Zr<sub>2</sub>Ti<sub>2</sub>PbAs (I4mm) was studied in MACE-MPA-0 (machine-learned potential), where its bulk modulus equals 124 GPa.

Within DFT (PBEsol), ZrSe<sub>2</sub> (P2<sub>1</sub>/m) is found to have a bulk modulus of 69 GPa.

RhNiCu<sub>6</sub> (P4/mmm) was studied in PET-OMat-S (machine-learned potential), where its bulk modulus equals 163 GPa.

Within DFT (PBEsol), Pb<sub>2</sub>SSe (C2/m) is found to have a bulk modulus of 56 GPa.

Within MACE-MPA-0 (machine-learned potential), CaSrC2O6 (R-3) is found to have a bulk modulus of 68 GPa.

MgBe<sub>5</sub>S<sub>2</sub>Te<sub>4</sub> (P3m1) was studied in MACE-MPA-0 (machine-learned potential), where its bulk modulus equals 56 GPa.

PbHg<sub>2</sub>ZnS<sub>4</sub> (I-42m) was studied in DFT (PBEsol), where its bulk modulus equals 56 GPa.

Within MACE-MPA-0 (machine-learned potential), MoSi5Sn6 (P3m1) is found to have a bulk modulus of 66 GPa.

Within PET-OMat-S (machine-learned potential), stannite Cu<sub>2</sub>MnGeSe<sub>4</sub> is found to have a bulk modulus of 58 GPa.

SnHgS<sub>2</sub> (R-3m) was studied in DFT (PBEsol), where its bulk modulus equals 25 GPa.

HfGeSe (P4/nmm) was studied in DFT (PBEsol), where its bulk modulus equals 124 GPa.

Within DFT (PBEsol), Zr<sub>2</sub>TiAu (P4/mmm) is found to have a bulk modulus of 125 GPa.

Ag<sub>2</sub>In<sub>2</sub>Te<sub>3</sub>Se (C2) was studied in DFT (PBEsol), where its bulk modulus equals 46 GPa.

MgGa2Ge (P4/mmm) was studied in r2SCAN meta-GGA (remark: doubtful: it relaxed to a cell whose proportions differ from the given one's by over 8%), where its bulk modulus equals 60 GPa.

Within MACE-MPA-0 (machine-learned potential), BeCu<sub>2</sub>I<sub>4</sub> (I-42m) is found to have a bulk modulus of 22 GPa.

LuScN<sub>2</sub> (Cmmm) was studied in PET-OMAD-S (machine-learned potential), where its bulk modulus equals 205 GPa.

TaReS<sub>2</sub>Se<sub>2</sub> (P3m1) was studied in rVV10, where its bulk modulus equals 52 GPa.

SrGaAs (P3m1) was studied in DFT (PBEsol), where its bulk modulus equals 45 GPa.

MgY2HfO6 (R3) was studied in DFT (PBEsol), where its bulk modulus equals 136 GPa.

Mg<sub>2</sub>Zn<sub>3</sub>O<sub>5</sub> (I-4m2) was studied in PET-OMAD-S+D3(BJ) (machine-learned potential), where its bulk modulus equals 138 GPa.

ScInAl<sub>2</sub>N<sub>4</sub> (Cm) was studied in PET-OMat-S (machine-learned potential), where its bulk modulus equals 152 GPa.

Within Stillinger-Weber (force field), Hg3SSe2 (I-4m2) is found to have a bulk modulus of 57 GPa.

BaSn2I6 (R-3m) was studied in rVV10, where its bulk modulus equals 16 GPa.

ScInGaN3 (P3m1) was studied in MACE-MPA-0 (machine-learned potential), where its bulk modulus equals 187 GPa.